DFT results

When a bilayer of α-In2Se3-type Ga2Te3 (fourfold side down) sliding from AbBcA BcCaB to AbBcA CaAbC stacking (sites lettered from the bottom, anions in capitals) is calculated with r2SCAN+rVV10 (remark: not checked against measurements), the magnitude of ΔV across a lone α-In2Se3-type Ga2Te3 layer on this lattice is 0.88 V.